Simulation summary

Within HSE06 ΔSCF on r2SCAN+rVV10 geometries, a C atom (in C12H31N4W; bonded to 3 H and N; C-N 1.47 Å; one of 2 alike) of reacted W(NtBu)2(NMe2)2 (turned into C12H31N4W (with H from the slab, on O)) on OH-terminated α-quartz SiO2(0001) with 9.7 OH nm⁻² as geminal silanols (coverage 0.70 per nm²) (remark: its lab check passed, but had no case like this; other products may be lower) is found to have a C 1s BE (vs. E_vac of the adsorbate-free surface, one-point calibration to experiment) of 291.21 eV.
A C atom (in CH3O3S; bonded to 3 H and S) of reacted MeSO3H (split into CH3O3S (on Ru) and H (on O)) on (2×2)-O_hcp/Ru(0001) at θ_O = 0.25 (coverage 0.99 per nm²) was studied in RPBE ΔSCF on r2SCAN+rVV10 geometries (remark: its lab check passed, but had no case like this; other products may be lower; the hole is probably overscreened in this small cell), where its C 1s core-level binding energy (CLBE, Fermi-level reference, aligned to one measured peak) equals 286.41 eV.
A C atom (in CH3; bonded to 3 H, and to Si of the surface) of reacted ZnMe2 (split into CH3Zn (on Si) and CH3 (on Si)) on 2×1-reconstructed Si(100) slab with both atoms of every dimer singly H-terminated (coverage 0.85 per nm²) was studied in PBEsol ΔSCF on r2SCAN+rVV10 geometries (remark: its lab check passed, but had no case like this; other products may be lower), where its C 1s BE (vs. E_vac of the adsorbate-free surface, one-point calibration to experiment) equals 288.98 eV.
A C atom (in CH3; bonded to 3 H, and to Ir of the surface; one of 2 alike) of reacted GaMe3 (split into CH3Ga (on Ir) and 2 × CH3 (on Ir)) on bare Ir(111) (coverage 0.98 per nm²) was studied in RPBE ΔSCF on r2SCAN+rVV10 geometries (remark: its lab check passed, but had no case like this; other products may be lower), where its C 1s core-level binding energy (CLBE, Fermi-level reference, aligned to one measured peak) equals 282.80 eV.
Within PBEsol ΔSCF on r2SCAN+rVV10 geometries, a C atom (bonded to 3 H and C) of intact adsorbed EtOH on amorphous HfO2 bearing 6.7 OH groups per square nanometer (coverage 0.84 per nm²) (remark: its lab check passed, but had no case like this; one small patch, and a learned potential made the glass) is found to have a C 1s BE (vs. E_vac of the adsorbate-free surface, one-point calibration to experiment) of 289.64 eV.